When the reaction C6H6N* + H* → aniline at a full inhibitor layer of aniline (bound by aniline + OH* → C6H6N* + H2O; 4.3 per nm²) on a-InGaZnO4 (6.9 OH/nm²) (simulation cell cross-section 1.16 nm²) is calculated with transition-state theory on r2SCAN+rVV10 (remark: this method missed its lab check on layers' densities and losses; one patch of a glass that a learned potential made; the slab has a lower form), the log10 of the rate coefficient for desorption of the gaseous product in s⁻¹ at 250 °C is 10.7.

We ran transition-state theory on HSE06-D3(BJ)//r2SCAN+rVV10 on the reaction Si-H* + HfCpCl3 → Si-Cl* + HfH(C5H5)Cl2 (HfCpCl3 = trichloro(cyclopentadienyl)hafnium) on Si(100)-(2×1) with H-Si-Si-H surface dimers (one H per dimer atom) (supercell area 1.18 nm², p_gas = 10 Pa) (remark: not checked against measurements) and found that its log10 of the rate coefficient for desorption of the gaseous product in s⁻¹ at 250 °C is 11.4.

We ran transition-state theory on r2SCAN+rVV10 on the reaction O-H* + ZrCl4 → O-ZrCl3* + HCl at a full inhibitor layer of (dimethylamino)trimethylsilane (bound by SiMe3(NMe2) + H* → SiC3H9* + C2H7N; 2.8 per nm²), less one molecule per cell, on a-SiO2 (4.1 OH/nm²) (supercell area 1.45 nm², p_gas = 10 Pa) (remark: not checked against measurements; one patch of a glass that a learned potential made; the slab has a lower form; with estimated vibrations) and found that its log10 of the rate coefficient for desorption of the gaseous product in s⁻¹ at 250 °C is 11.4 and its decadic logarithm of the reaction probability per incident molecule at 250 °C is -1.9.

We ran transition-state theory on r2SCAN+rVV10 on the reaction CHO2* + H2 → HCOOH + H* at a full inhibitor layer of HCOOH (bound by HCOOH + OH* → CHO2* + H2O; 4.5 per nm²) on a-Al2O3 (7.2 OH/nm²) (supercell area 1.11 nm², p_gas = 10 Pa) (remark: this method missed its lab check on layers' densities and losses; one patch of a glass that a learned potential made; the slab has a lower form) and found that its log10 of the rate coefficient for desorption of the gaseous product in s⁻¹ at 250 °C is 7.7 and its decadic logarithm of the reaction probability per incident molecule at 250 °C is -20.0.

We ran transition-state theory on r2SCAN+rVV10 on the reaction C4H12NSi* + H2 → C4H13NSi + H* at a full inhibitor layer of bis(dimethylamino)dimethylsilane (bound by SiMe2(NMe2)2 + H* → SiC4H12N* + C2H7N; 2.0 per nm²) on β-Si3N4(0001) with 6.0 OH/nm² and 6.0 NH/nm² (supercell area 1.50 nm², p_gas = 10 Pa) (remark: this method missed its lab check on layers' densities and losses; the slab has a lower form) and found that its log10 of the rate coefficient for desorption of the gaseous product in s⁻¹ at 250 °C is 12.6 and its decadic logarithm of the reaction probability per incident molecule at 250 °C is -27.2.

When the reaction Ge-H* + GeH4 → Ge-GeH3* + H2 on Ge(100)-(2×1) with H-Ge-Ge-H surface dimers (one H per dimer atom) (supercell area 1.28 nm², p_gas = 10 Pa) is calculated with transition-state theory on ωB97M-V//r2SCAN+rVV10 (remark: not checked against measurements; other bonds change too), the log10 of the rate coefficient for desorption of the gaseous product in s⁻¹ at 250 °C is 12.1.

We ran transition-state theory on HSE06-D3(BJ)//r2SCAN+rVV10 on the reaction [C6H6N]* + MoCl5 → Cl* + [C6H6N]MoCl4 at a full inhibitor layer of aniline (bound by aniline + OH* → C6H6N* + H2O; 2.7 per nm²), less one molecule per cell, on a-TiO2 (4.1 OH/nm²) (supercell area 1.46 nm², p_gas = 10 Pa) (remark: not checked against measurements; in the adsorbed product the ligand only bridges to the surface; one patch of a glass that a learned potential made; the separated products may be too high; with estimated vibrations) and found that its log10 of the rate coefficient for desorption of the gaseous product in s⁻¹ at 400 °C is 12.2.

We ran transition-state theory on rev-vdW-DF2//r2SCAN+rVV10 on the reaction O-H* + SiH3Me → O-SiH2Me* + H2 (SiH3Me = methylsilane) on a-HfO2 (6.7 OH/nm²) (supercell area 1.19 nm², p_gas = 10 Pa) (remark: not checked against measurements; one patch of a glass that a learned potential made; other bonds change too) and found that its log10 of the rate coefficient for desorption of the gaseous product in s⁻¹ at 250 °C is 12.9.

We ran transition-state theory on r2SCAN+rVV10 on the reaction [C6H5N]H* + AlEt3 → [C6H5N]AlEt2* + C2H6 (AlEt3 = triethylaluminium) at a full inhibitor layer of aniline (bound by aniline → C6H6N* + ½ H2; 2.6 per nm²) on bare Mo(110) (1.54 nm² cell, gas at 10 Pa) (remark: not checked against measurements; with estimated vibrations) and found that its log10 of the rate coefficient for desorption of the gaseous product in s⁻¹ at 250 °C is 12.1 and its decadic logarithm of the reaction probability per incident molecule at 250 °C is -6.5.

When the reaction C4H12NSi* + H2O → C4H13NOSi + H* at a full inhibitor layer of bis(dimethylamino)dimethylsilane (bound by SiMe2(NMe2)2 → SiC4H12N* + C2H6N*; 1.3 per nm²) on clean W(110) surface (supercell area 1.48 nm², p_gas = 10 Pa) is calculated with transition-state theory on r2SCAN+rVV10 (remark: this method missed its lab check on layers' densities and losses), the log10 of the rate coefficient for desorption of the gaseous product in s⁻¹ at 250 °C is 6.0 and the decadic logarithm of the reaction probability per incident molecule at 250 °C is -2.2.

We ran transition-state theory on r2SCAN+rVV10 on the reaction C5H4N* + H2 → pyridine + H* at a full inhibitor layer of pyridine (bound by pyridine → C5H4N* + ½ H2; 4.5 per nm²) on clean (100) surface of TiN (supercell area 1.78 nm², p_gas = 10 Pa) (remark: this method missed its lab check on layers' densities and losses) and found that its log10 of the rate coefficient for desorption of the gaseous product in s⁻¹ at 250 °C is 6.2 and its decadic logarithm of the reaction probability per incident molecule at 250 °C is -7.3.

We ran transition-state theory on optB88-vdW//r2SCAN+rVV10 on the reaction C4H9S* → C4H8 + SH* at a full inhibitor layer of butanethiol (bound by BuSH → C4H9S* + ½ H2; 6.1 per nm²) on clean Co(0001) surface (simulation cell cross-section 1.47 nm²) (remark: r2SCAN+rVV10 missed its lab check on layers' densities and losses; with estimated vibrations) and found that its log10 of the rate coefficient for desorption of the gaseous product in s⁻¹ at 250 °C is 11.9.

We ran transition-state theory on r2SCAN+rVV10 on the reaction C4H12NOSi* + H* → C4H13NOSi at a full inhibitor layer of bis(dimethylamino)dimethylsilane (bound by SiMe2(NMe2)2 + H* → SiC4H12N* + C2H7N; 3.1 per nm²) on a-Ta2O5 (4.7 OH/nm²) (simulation cell cross-section 1.27 nm²) (remark: this method missed its lab check on layers' densities and losses; one patch of a glass that a learned potential made; the slab has a lower form) and found that its log10 of the rate coefficient for desorption of the gaseous product in s⁻¹ at 250 °C is 4.6.